DFT results

Task: estimate the rev-vdW-DF2//r2SCAN+rVV10 result for the reaction [C4H10O2Si]H* + HfCl4 → [C4H10O2Si]HfCl3* + HCl at a full inhibitor layer of butyltrihydroxysilane (bound by Si(nBu)(OH)3 + H* → SiC4H11O2* + H2O; 2.8 per nm²), less one molecule per cell, on non-crystalline SiO₂ with 4.1 surface OH groups per square nanometer (supercell area of 1.45 nm²) (remark: not checked against measurements; one patch of a glass that a learned potential made; the slab has a lower form).
Answer: transition-state energy (relative to the separated reactants) -0.75 eV, activation barrier (from the adsorbed state) 0.64 eV, reaction energy (from the separated reactants to the adsorbed products) -0.83 eV and reaction energy (from the separated reactants to the separated products) -0.55 eV

Task: estimate the optB88-vdW//r2SCAN+rVV10 result for the reaction [S]* + MoO2Cl2 → Cl* + [S]MoO2Cl* at a full inhibitor layer of hexanethiol (bound by HexSH → C6H13* + S* + ½ H2; 2.6 per nm²) on clean Mo(110) (supercell area of 1.54 nm²) (remark: not checked against measurements; from a constrained structure, not a true saddle).
Answer: transition-state energy (relative to the separated reactants) -1.90 eV and activation barrier (from the adsorbed state) 0.38 eV

Task: estimate the HSE06-D3(BJ)//r2SCAN+rVV10 result for the reaction [C2H3O2]* + Ti(NMe2)4 → NMe2* + [C2H3O2]Ti(NMe2)3 (Ti(NMe2)4 = tetrakis(dimethylamido)titanium) at a full inhibitor layer of acetic acid (bound by AcOH + NH2* → C2H3O2* + NH3; 4.3 per nm²) on amorphous Si3N4 with 4.3 NH2 and 4.3 NH per nm² (1.16 nm² cell) (remark: not checked against measurements; its edge-sharing tetrahedra may be unusually reactive; one patch of a glass that a learned potential made; the slab has a lower form).
Answer: transition-state energy (relative to the separated reactants) 2.20 eV, activation barrier (from the adsorbed state) 3.04 eV, reaction energy (from the separated reactants to the adsorbed products) 0.61 eV and reaction energy (from the separated reactants to the separated products) -0.36 eV

Q: What does r2SCAN+rVV10 give for the reaction [C4H7O]* + Hf(OtBu)4 → OtBu* + [C4H7O]Hf(OtBu)3* (Hf(OtBu)4 = tetrakis(tert-butoxo)hafnium) at a full inhibitor layer of butanal (bound by butanal → C4H7O* + ½ H2; 4.0 per nm²), less one molecule per cell, on clean W(110) (supercell area of 1.48 nm²) (remark: not checked against measurements; from a constrained structure, not a true saddle)?
A: The transition-state energy (relative to the separated reactants) is 1.86 eV and the activation barrier (from the adsorbed state) is 3.01 eV.

Q: What does rev-vdW-DF2 on r2SCAN+rVV10 geometries give for the reaction Si-CH3 + HF → Si-F + CH4 of one molecule with one Si-CH3 bond in hydrogenated a-SiCN containing 39 atom % H (Si₃₆N₂₂C₂₈H₅₄ supercell) (for one typical 1.87 Å bond joining the target Si (neighbors: 1 H, 3 C) to the leaving C (neighbors: 3 H, 1 Si, angles to this bond 105°, 113° and 114°)) (remark: barely checked against measurements; the glass is a bond-switching model; probably about 0.2 eV too low, to judge by coupled cluster on molecules)?
A: The transition-state energy (relative to the free gas and the empty glass) is 1.40 eV and the activation barrier (from the molecule's lowest state beside the bond) is 1.95 eV.

Q: What does r2SCAN+rVV10 give for the reaction Si-O + NH3 → Si-NH2 + H-O of one molecule with one Si-O bond in OH-containing amorphous SiO₂ (OH/Si molar ratio 1/6, cell composition Si₃₆O₇₅H₆) (site-averaged over 3 representative bonds) (remark: barely checked against measurements; the glass is a bond-switching model; probably about 0.2 eV too low, to judge by coupled cluster on molecules)?
A: The transition-state energy (relative to the free gas and the empty glass) is 1.60 eV and the activation barrier (from the molecule's lowest state beside the bond) is 1.94 eV.

Task: estimate the PBE0-D3(BJ) on r2SCAN+rVV10 geometries result for the reaction In-O + H2O → In-OH + H-O of one molecule with one In-O bond in In₂O₃ glass (lowest value found among bonds of this type) (remark: barely checked against measurements; a learned potential made the glass; probably about 0.2 eV too low, to judge by coupled cluster on molecules; the search is unsure in glasses with a metal; the molecule may have easier ways to react; the attacked bond doesn't fully break).
Answer: transition-state energy (relative to the free gas and the empty glass) 0.13 eV

Q: What does rev-vdW-DF2//r2SCAN+rVV10 give for the reaction C2H3O2* + H2O → AcOH + OH* at a full inhibitor layer of acetic acid (bound by AcOH + OH* → C2H3O2* + H2O; 3.9 per nm²) on non-crystalline Ta₂O₅ with 4.7 surface OH groups per square nanometer (supercell area of 1.27 nm²) (remark: r2SCAN+rVV10 missed its lab check on layers' densities and losses; one patch of a glass that a learned potential made; the reference surface relaxed to a lower form; the slab has a lower form)?
A: The transition-state energy (relative to the separated reactants) is -0.85 eV, the reaction energy (from the separated reactants to the adsorbed products) is -0.86 eV, the reaction energy (from the separated reactants to the separated products) is 0.48 eV and the desorption energy of the gaseous product is 1.34 eV.

Q: What does rev-vdW-DF2//r2SCAN+rVV10 give for the reaction O-H* + Mo(PhEt)2 → O-Mo(PhEt)(PhEt·H)* (Mo(PhEt)2 = bis(ethylbenzene)molybdenum) at a full inhibitor layer of acetylacetone (enol) (bound by Hacac + OH* → C5H7O2* + H2O; 3.6 per nm²), less one molecule per cell, on non-crystalline Al₂O₃ with 7.2 surface OH groups per square nanometer (supercell area of 1.11 nm²) (remark: not checked against measurements; a lower path may exist; an unconfirmed saddle; one patch of a glass that a learned potential made; the slab has a lower form)?
A: The transition-state energy (relative to the separated reactants) is 2.53 eV and the shift of the transition-state energy by the inhibitor (inhibited less uninhibited surface, each at its best site) is 2.07 eV.

Q: What does rev-vdW-DF2//r2SCAN+rVV10 give for the reaction [C6H6N]* + Ru(C6H6)(chd) → [C6H6N]Ru(C6H6)* + chd (Ru(C6H6)(chd) = (benzene)(1,3-cyclohexadiene)ruthenium) at a full inhibitor layer of aniline (bound by aniline → C6H6N* + ½ H2; 4.5 per nm²) on bare TiN(100) slab (supercell area of 1.78 nm²) (remark: not checked against measurements; from a constrained structure, not a true saddle)?
A: The transition-state energy (relative to the separated reactants) is 5.11 eV and the activation barrier (from the adsorbed state) is 5.61 eV.

Q: What does HSE06-D3(BJ)//r2SCAN+rVV10 give for the reaction Ru(tmm)(CO)3 → Ru(tmm)(CO)2* + CO (Ru(tmm)(CO)3 = tricarbonyl(trimethylenemethane)ruthenium) at a full inhibitor layer of butylphosphonic acid (bound by BuPO3H2 + OH* → PC4H10O3* + H2O; 3.3 per nm²) on non-crystalline HfO₂ with 6.7 surface OH groups per square nanometer (supercell area of 1.19 nm²) (remark: not checked against measurements; a higher saddle may lie on the way; an unconfirmed saddle; one patch of a glass that a learned potential made)?
A: The transition-state energy (relative to the separated reactants) is 2.78 eV, the activation barrier (from the adsorbed state) is 3.39 eV and the shift of the transition-state energy by the inhibitor (inhibited less uninhibited surface, each at its best site) is 2.07 eV.

Q: What does rev-vdW-DF2//r2SCAN+rVV10 give for the reaction [C5H7O2]* + HfCp(NMe2)3 → NMe2* + [C5H7O2]Hf(C5H5)(NMe2)2* (HfCp(NMe2)3 = (cyclopentadienyl)tris(dimethylamido)hafnium) at a full inhibitor layer of acetylacetone (enol) (bound by Hacac → C5H7O2* + ½ H2; 2.7 per nm²), less one molecule per cell, on bare Cu(111) (1.48 nm² cell) (remark: not checked against measurements; an unconfirmed saddle)?
A: The transition-state energy (relative to the separated reactants) is -0.04 eV and the activation barrier (from the adsorbed state) is 0.89 eV.

Task: estimate the r2SCAN on r2SCAN+rVV10 geometries result for the reaction Si-O + HF → Si-F + H-O of one molecule with one Si-O bond in MgSiO₃ glass (lowest value found among bonds of this type) (remark: barely checked against measurements; a learned potential made the glass; probably about 0.2 eV too low, to judge by coupled cluster on molecules; the search is unsure in glasses with a metal; the molecule may have easier ways to react; the attacked bond doesn't fully break).
Answer: transition-state energy (relative to the free gas and the empty glass) -0.15 eV

Task: estimate the rev-vdW-DF2//r2SCAN+rVV10 result for the reaction Ru(tmm)(CO)3 → C7H5O3Ru* + H* (by C-H scission; Ru(tmm)(CO)3 = tricarbonyl(trimethylenemethane)ruthenium) at a full inhibitor layer of HCOOH (bound by HCOOH → CHO2* + ½ H2; 7.6 per nm²), less one molecule per cell, on clean Ru(0001) (supercell area of 1.57 nm²) (remark: not checked against measurements; an unconfirmed saddle; the inhibitors move aside, over an unknown barrier).
Answer: transition-state energy (relative to the separated reactants) 1.19 eV, activation barrier (from the adsorbed state) 1.74 eV and shift of the transition-state energy by the inhibitor (inhibited less uninhibited surface, each at its best site) 4.23 eV

Task: estimate the r2SCAN on r2SCAN+rVV10 geometries result for the reaction Si-N + H2 → Si-H + H-N of one molecule with one Si-N bond in amorphous SiN:H containing 20 at.% hydrogen (modeled as Si₄₄N₆₂H₂₆) (scission of a representative 1.71 Å bond, with 4 N around the attacked silicon and 3 Si around the leaving nitrogen, whose other bonds lie 111° and 131° from it) (remark: barely checked against measurements; the glass is a bond-switching model; other bonds change too; probably about 0.2 eV too low, to judge by coupled cluster on molecules; the highest of 2 saddles; the attacked bond doesn't fully break).
Answer: transition-state energy (relative to the free gas and the empty glass) 2.55 eV and activation barrier (from the molecule's lowest state beside the bond) 2.04 eV

Q: What does rev-vdW-DF2//r2SCAN+rVV10 give for the reaction NH3(g) → NH2* + H* (dissociative adsorption) at the two atoms of one dimer (bare Ge and bare Ge) on clean Si(001)-2×1 (2.36 nm² cell) (remark: r2SCAN+rVV10 missed its lab check on barriers)?
A: The transition-state energy (relative to the separated reactants) is 0.27 eV and the reverse barrier is 1.03 eV.